1. a Si dangling bond (backed by two C and one O) with added H near the interface of SiO2 on 3C-SiC(001), 0.7 Å into the 3C-SiC from interface 1: hybrid DFT (HSE06) (remark: one site in one model; a lower structure may be missing; this method missed its lab check) passivation reaction energy (negative if exothermic) exchanging atoms with H2 molecules (Fermi level at mid-gap of 3C-SiC) -1.17 eV
2. complex of hydrogen with silicon-site boron close to where HfO₂ meets (001)-oriented Si, d = 8.6 Å into Si, interface 1: upper Si(001)/HfO₂: hybrid DFT (HSE06) (remark: one site in one model; not checked against measurements) passivation reaction energy (negative if exothermic) exchanging atoms with H2 molecules (Fermi level at mid-gap of Si) 0.49 eV
3. O on N's site with added H near the interface of Si3N4 on the polar faces of GaN, 1.4 Å inside GaN from interface 1, Si₃N₄/GaN on the (0001) Ga face: DFT (r2SCAN) (remark: one site in one model; its depth differs with its charge; not checked against measurements) passivation reaction energy (negative if exothermic) exchanging atoms with H2 molecules (Fermi level at mid-gap of GaN) -0.38 eV
4. C on Si's site with added H near the interface of SiO2 on Si0.75Ge0.25(001) strained to Si, z = 3.5 Å into Si₀.₇₅Ge₀.₂₅, with z = 0 at interface 1: DFT (r2SCAN) (remark: one site in one model; not checked against measurements) passivation reaction energy (negative if exothermic) exchanging atoms with H2 molecules (Fermi level at mid-gap of Si0.75Ge0.25) 0.14 eV
5. substitutional Sn on an Ga site with added H near the amorphous HfO₂/amorphous InGa₃Zn₂O₈ interface, 1.2 Å into the a-InGa₃Zn₂O₈ from interface 1: hybrid DFT (HSE06) (remark: one site in one model; includes a wider rearrangement of the stack; not checked against measurements) passivation reaction energy (negative if exothermic) exchanging atoms with H2 molecules (Fermi level at mid-gap of amorphous InGa3Zn2O8) -2.08 eV
6. oxygen vacancy with incorporated hydrogen near the interface between amorphous La₂O₃ and the amorphous SiO₂ beneath it, 3.1 Å into the a-La₂O₃ from interface 1: hybrid DFT (HSE06) (remark: one site in one model; a lower structure may be missing; the passivant doesn't stay bonded at the defect; includes a wider rearrangement of the stack; not checked against measurements) passivation reaction energy (negative if exothermic) exchanging atoms with H2 molecules (Fermi level at mid-gap of amorphous La2O3) -1.10 eV
7. oxygen vacancy with incorporated hydrogen near the interface between amorphous ZrO₂ and the amorphous Al₂O₃ beneath it, 5.4 Å into the a-ZrO₂ from interface 1: hybrid DFT (HSE06) (remark: one site in one model; a lower structure may be missing; the passivant doesn't stay bonded at the defect; includes a wider rearrangement of the stack; not checked against measurements) passivation reaction energy (negative if exothermic) exchanging atoms with H2 molecules (Fermi level at mid-gap of amorphous ZrO2) -0.59 eV
8. an O vacancy with added H near the interface of orthorhombic Hf0.5Zr0.5O2(100) on amorphous SiO2, 3.0 Å into the orthorhombic Hf0.5Zr0.5O2 from interface 1: DFT (r2SCAN) (remark: one site in one model; a nearby site is lower; a lower state of another sort isn't counted; not checked against measurements) passivation reaction energy (negative if exothermic) exchanging atoms with H2 molecules (Fermi level at mid-gap of orthorhombic Hf0.5Zr0.5O2) -0.29 eV